Calculated properties

1. boron-doped wurtzite AlN (25% of cation sites) with dopants filling consecutive basal planes in turn, no applied stress or strain, Al₃₆B₁₂N₄₈ cell, mono-domain: HSE06 (remark: the same calculation in r2SCAN+rVV10 missed its lab check) d33 4.5 pm/V, d31 -2.0 pm/V, d15 -3.3 pm/V, piezoelectric strain coefficient d33,f of a laterally clamped film, along c 3.39 pm/V
2. Li and P co-doped wurtzite AlN (4.17% and 4.17% of cation sites, respectively), 0 GPa, Al₄₄Li₂P₂N₄₈ quasirandom supercell, single configuration, one polar domain: PBEsol (remark: the same calculation in r2SCAN+rVV10 missed its lab check) d33 6.5 pm/V, d31 -2.7 pm/V, d15 -3.1 pm/V, piezoelectric strain coefficient d33,f of a laterally clamped film, along c 4.81 pm/V
3. wurtzite ZnO with Mg on 75% of the cation sites, stress-free, one quasi-random Mg36Zn12O48 cell, single domain: HSE06 (remark: the same calculation in r2SCAN+rVV10 missed its lab check) d33 19.5 pm/V, d31 -8.0 pm/V, d15 -7.2 pm/V, piezoelectric strain coefficient d33,f of a laterally clamped film, along c 9.88 pm/V
4. ZrO₂ (polar orthorhombic, Pca2_1) co-doped with Gd on 6.25% and Si on 3.12% of cation sites, with charge-compensating vacancies on 1.56% of the O sublattice, mechanically free, single Zr₂₉Gd₂SiO₆₃ SQS, monodomain, long axis as 1, polarization as 3, sign of P taken from the fluorite reference: HSE06 (remark: not checked against measurements; functionals disagree widely) d33 -0.1 pm/V, piezoelectric strain coefficient d33,f of a laterally clamped film, along c -1.07 pm/V
5. wurtzite GaN with Mg on 16.7% of the cation sites and Ta on 8.33% of the cation sites, stress-free, one quasi-random Ga36Mg8Ta4N48 cell, single domain: LDA (remark: the same calculation in r2SCAN+rVV10 missed its lab check) d33 5.1 pm/V, d31 -2.2 pm/V, d15 -3.6 pm/V, piezoelectric strain coefficient d33,f of a laterally clamped film, along c 3.60 pm/V
6. polar orthorhombic (Pca21) HfO2 with La on 18.8% of the cation sites and compensating vacancies on 4.69% of the O sites, stress-free, one quasi-random Hf26La6O61 cell, single domain, axis 1 the long one and 3 along the polarization as counted from fluorite: PBEsol (remark: not checked against measurements; the polar phase is strongly distorted) d33 -1.4 pm/V, d31 -2.3 pm/V, d32 -0.7 pm/V, d15 0.9 pm/V, d24 4.9 pm/V, piezoelectric strain coefficient d33,f of a laterally clamped film, along c -2.40 pm/V
7. Mn-doped polar orthorhombic HfO₂ (Pca2₁) with Mn on 6.25% of cation sites and charge-compensating vacancies on 3.12% of O sites, mechanically free, single Hf₃₀Mn₂O₆₂ SQS, monodomain, long axis as 1, polarization as 3, sign of P taken from the fluorite reference: r²SCAN (remark: not checked against measurements) d33 -1.1 pm/V, d31 -3.4 pm/V, d32 -2.1 pm/V, d15 -3.3 pm/V, d24 6.1 pm/V, piezoelectric strain coefficient d33,f of a laterally clamped film, along c -2.71 pm/V
8. lanthanum-doped wurtzite AlN (16.7% of cation sites) with dopants filling consecutive basal planes in turn, no applied stress or strain, Al₄₀La₈N₄₈ cell, mono-domain: r²SCAN (remark: the same calculation in r2SCAN+rVV10 missed its lab check; uncertain, as one strain is very soft) d33 6.4 pm/V, d31 -2.8 pm/V, d15 -37.0 pm/V
9. wurtzite AlN doped with Mg on 12.5% of cation sites and charge-compensated by vacancies on 4.17% of the N sites, 0 GPa, Al₄₂Mg₆N₄₆ quasirandom supercell, single configuration, one polar domain: HSE06 (remark: the same calculation in r2SCAN+rVV10 missed its lab check) d33 7.8 pm/V, d31 -3.0 pm/V, d15 -3.4 pm/V, piezoelectric strain coefficient d33,f of a laterally clamped film, along c 5.65 pm/V
10. wurtzite AlN co-doped with 12.5% Mg and 12.5% Hf on the cation sublattice, with the dopants restricted to every other basal plane, no applied stress or strain, Al₃₆Mg₆Hf₆N₄₈ cell, mono-domain: r²SCAN+rVV10 (remark: this method missed its lab check) d33 9.0 pm/V, d31 -3.6 pm/V, d15 -3.6 pm/V, piezoelectric strain coefficient d33,f of a laterally clamped film, along c 6.07 pm/V
11. Mg and Ge co-doped wurtzite GaN (16.7% and 16.7% of cation sites, respectively), 0 GPa, Ga₃₂Mg₈Ge₈N₄₈ quasirandom supercell, single configuration, one polar domain: HSE06 (remark: the same calculation in r2SCAN+rVV10 missed its lab check) d33 3.3 pm/V, d31 -1.6 pm/V, d15 -3.2 pm/V, piezoelectric strain coefficient d33,f of a laterally clamped film, along c 2.44 pm/V
12. cation-codoped polar orthorhombic HfO₂ containing Si (3.12% of cation sites) and Ti (3.12% of cation sites), mechanically free, single Hf₃₀SiTiO₆₄ SQS, monodomain, long axis as 1, polarization as 3, sign of P taken from the fluorite reference: LDA (remark: not checked against measurements) d33 -2.2 pm/V, d31 -4.5 pm/V, d32 -2.1 pm/V, d15 -5.5 pm/V, d24 12.3 pm/V, piezoelectric strain coefficient d33,f of a laterally clamped film, along c -4.11 pm/V
13. cation-codoped polar orthorhombic Hf₀.₅Zr₀.₅O₂ containing Lu (6.25% of cation sites) and Ta (6.25% of cation sites), mechanically free, single Hf₁₄Zr₁₄Lu₂Ta₂O₆₄ SQS, monodomain, long axis as 1, polarization as 3, sign of P taken from the fluorite reference: r²SCAN+rVV10 (remark: not checked against measurements) d33 -2.4 pm/V, d31 -2.8 pm/V, d32 -2.2 pm/V, d15 -2.6 pm/V, d24 7.6 pm/V, piezoelectric strain coefficient d33,f of a laterally clamped film, along c -3.93 pm/V
14. Ge-doped polar orthorhombic (Pca2_1) ZrO₂ with Ge on 6.25% of the cation sites and uncompensated vacancies on 1.56% of the O sites, mechanically free, single Zr₃₀Ge₂O₆₃ SQS, monodomain, long axis as 1, polarization as 3, sign of P taken from the fluorite reference: r²SCAN+rVV10 (remark: not checked against measurements) d33 -3.2 pm/V, d31 -3.1 pm/V, d32 -3.3 pm/V, d15 -7.4 pm/V, d24 10.9 pm/V, piezoelectric strain coefficient d33,f of a laterally clamped film, along c -5.17 pm/V
15. B-doped wurtzite AlN with B on 16.7% of cation sites, confined to alternate (0001) planes, no applied stress or strain, Al₄₀B₈N₄₈ cell, mono-domain: r²SCAN (remark: the same calculation in r2SCAN+rVV10 missed its lab check) d33 4.6 pm/V, d31 -1.8 pm/V, d15 -1.4 pm/V, piezoelectric strain coefficient d33,f of a laterally clamped film, along c 3.66 pm/V
16. AlN (wurtzite), Dy content 16.7% of cation sites, 0 GPa, Al₄₀Dy₈N₄₈ quasirandom supercell, single configuration, one polar domain: PBEsol (remark: the same calculation in r2SCAN+rVV10 missed its lab check) d33 10.6 pm/V, d31 -4.6 pm/V, d15 -4.5 pm/V, piezoelectric strain coefficient d33,f of a laterally clamped film, along c 6.68 pm/V
17. Tb-doped polar orthorhombic Hf₀.₅Zr₀.₅O₂ (Pca2₁) with Tb on 12.5% of cation sites and charge-compensating vacancies on 3.12% of O sites, mechanically free, single Hf₁₄Zr₁₄Tb₄O₆₂ SQS, monodomain, long axis as 1, polarization as 3, sign of P taken from the fluorite reference: HSE06 (remark: not checked against measurements; functionals disagree widely) d33 -0.5 pm/V, piezoelectric strain coefficient d33,f of a laterally clamped film, along c -1.20 pm/V
18. wurtzite Al0.75Sc0.25N with B on 12.5% of the cation sites, stress-free, one quasi-random Al30Sc12B6N48 cell, single domain: r²SCAN (remark: the same calculation in r2SCAN+rVV10 missed its lab check) d33 18.6 pm/V, d31 -6.6 pm/V, d15 -1.9 pm/V, piezoelectric strain coefficient d33,f of a laterally clamped film, along c 11.47 pm/V
19. Gd-doped polar orthorhombic Hf₀.₅Zr₀.₅O₂ (Pca2₁) with Gd on 12.5% of cation sites and charge-compensating vacancies on 3.12% of O sites, mechanically free, single Hf₁₄Zr₁₄Gd₄O₆₂ SQS, monodomain, long axis as 1, polarization as 3, sign of P taken from the fluorite reference: HSE06 (remark: not checked against measurements) d33 -0.5 pm/V, d31 0.6 pm/V, d32 -2.8 pm/V, d15 2.6 pm/V, d24 8.5 pm/V, piezoelectric strain coefficient d33,f of a laterally clamped film, along c -1.32 pm/V
20. wurtzite Al₀.₆₇Sc₀.₃₃N doped with Be on 6.25% of cation sites and charge-compensated by vacancies on 2.08% of the N sites, 0 GPa, Al₂₉Sc₁₆Be₃N₄₇ quasirandom supercell, single configuration, one polar domain: LDA (remark: the same calculation in r2SCAN+rVV10 missed its lab check) d33 33.2 pm/V, d31 -11.7 pm/V, d15 -3.0 pm/V, piezoelectric strain coefficient d33,f of a laterally clamped film, along c 16.14 pm/V
21. polar orthorhombic (Pca21) Hf0.5Zr0.5O2 with La on 12.5% of the cation sites and compensating vacancies on 3.12% of the O sites, stress-free, one quasi-random Hf14Zr14La4O62 cell, single domain, axis 1 the long one and 3 along the polarization as counted from fluorite: r²SCAN (remark: not checked against measurements; functionals disagree widely) d33 2.8 pm/V, piezoelectric strain coefficient d33,f of a laterally clamped film, along c -0.56 pm/V
22. polar orthorhombic ZrO₂ with Ge substituting for 9.38% of the cations, mechanically free, single Zr₂₉Ge₃O₆₄ SQS, monodomain, long axis as 1, polarization as 3, sign of P taken from the fluorite reference: PBEsol (remark: not checked against measurements; uncertain, as one strain is very soft) d33 -2.4 pm/V, d31 -5.3 pm/V, d32 -3.1 pm/V, d15 -9.9 pm/V, d24 20.7 pm/V
23. polar orthorhombic (Pca21) HfO2 with Cd on 9.38% of the cation sites and compensating vacancies on 4.69% of the O sites, stress-free, one quasi-random Hf29Cd3O61 cell, single domain, axis 1 the long one and 3 along the polarization as counted from fluorite: r²SCAN+rVV10 (remark: not checked against measurements) d33 -2.3 pm/V, d31 4.5 pm/V, d32 -5.6 pm/V, d15 10.5 pm/V, d24 10.7 pm/V, piezoelectric strain coefficient d33,f of a laterally clamped film, along c -2.83 pm/V
24. B-doped polar orthorhombic ZrO₂ (Pca2₁) with B on 6.25% of cation sites and charge-compensating vacancies on 1.56% of O sites, mechanically free, single Zr₃₀B₂O₆₃ SQS, monodomain, long axis as 1, polarization as 3, sign of P taken from the fluorite reference: LDA (remark: not checked against measurements) d33 -1.1 pm/V, d31 0.3 pm/V, d32 -3.2 pm/V, d15 -0.7 pm/V, d24 10.1 pm/V, piezoelectric strain coefficient d33,f of a laterally clamped film, along c -2.20 pm/V
25. Co-doped polar orthorhombic Hf₀.₅Zr₀.₅O₂ (Pca2₁) with Co on 3.12% of cation sites and charge-compensating vacancies on 1.56% of O sites, mechanically free, single Zr₁₆Hf₁₅CoO₆₃ SQS, monodomain, long axis as 1, polarization as 3, sign of P taken from the fluorite reference: PBEsol (remark: not checked against measurements) d33 -2.0 pm/V, d31 -2.5 pm/V, d32 -2.8 pm/V, d15 -3.0 pm/V, d24 8.8 pm/V, piezoelectric strain coefficient d33,f of a laterally clamped film, along c -3.72 pm/V
26. BeO (wurtzite), stress-free, single domain: r²SCAN (remark: not checked against measurements) d33 0.6 pm/V, d31 -0.3 pm/V, d15 -0.2 pm/V, piezoelectric strain coefficient d33,f of a laterally clamped film, along c 0.47 pm/V
27. Y-doped polar orthorhombic ZrO₂ (Pca2₁) with Y on 6.25% of cation sites, compensating vacancies on 1.56% of O sites, and the dopants filling adjacent cation planes normal to b in turn, σ = 0, Zr₃₀Y₂O₆₃ simulation cell, monodomain, direction 1 = longest axis, direction 3 = +P defined from the fluorite structure: HSE06 (remark: not checked against measurements) d33 -1.7 pm/V, d31 -3.7 pm/V, d32 -2.9 pm/V, d15 -4.2 pm/V, d24 7.5 pm/V, piezoelectric strain coefficient d33,f of a laterally clamped film, along c -3.60 pm/V
28. wurtzite Al0.67Sc0.33N with Mg on 4.17% of the cation sites and Si on 4.17% of the cation sites, stress-free, one quasi-random Al28Sc16Si2Mg2N48 cell, single domain: HSE06 (remark: the same calculation in r2SCAN+rVV10 missed its lab check) d33 22.4 pm/V, d31 -8.1 pm/V, d15 -2.4 pm/V, piezoelectric strain coefficient d33,f of a laterally clamped film, along c 12.02 pm/V
29. Mg and Mo co-doped wurtzite AlN (37.5% and 12.5% of cation sites, respectively), 0 GPa, Al₂₄Mg₁₈Mo₆N₄₈ quasirandom supercell, single configuration, one polar domain: HSE06 (remark: the same calculation in r2SCAN+rVV10 missed its lab check; an electronic state is unsure) d33 23.7 pm/V, d31 -6.8 pm/V, d15 -2.9 pm/V, piezoelectric strain coefficient d33,f of a laterally clamped film, along c 15.53 pm/V
30. HfO₂ (polar orthorhombic, Pca2_1) with La on 6.25% of cation sites and O-site vacancies of which 1.56% of O sites are compensating and 3.12% uncompensated, mechanically free, single Hf₃₀La₂O₆₁ SQS, monodomain, long axis as 1, polarization as 3, sign of P taken from the fluorite reference: HSE06 (remark: not checked against measurements) d33 -2.4 pm/V, d31 -4.0 pm/V, d32 -1.6 pm/V, d15 -3.9 pm/V, d24 5.4 pm/V, piezoelectric strain coefficient d33,f of a laterally clamped film, along c -4.01 pm/V
31. polar orthorhombic (Pca21) Hf0.75Zr0.25O2 with Ba on 3.12% of the cation sites and compensating vacancies on 1.56% of the O sites, stress-free, one quasi-random Hf23Zr8BaO63 cell, single domain, axis 1 the long one and 3 along the polarization as counted from fluorite: PBEsol (remark: not checked against measurements) d33 -2.2 pm/V, d31 -2.4 pm/V, d32 -3.0 pm/V, d15 -2.9 pm/V, d24 7.1 pm/V, piezoelectric strain coefficient d33,f of a laterally clamped film, along c -3.96 pm/V
32. wurtzite AlN with Ca on 18.8% of the cation sites and compensating vacancies on 6.25% of the N sites, stress-free, one quasi-random Al39Ca9N45 cell, single domain: HSE06 (remark: the same calculation in r2SCAN+rVV10 missed its lab check) d33 8.5 pm/V, d31 -3.4 pm/V, d15 -3.4 pm/V, piezoelectric strain coefficient d33,f of a laterally clamped film, along c 5.58 pm/V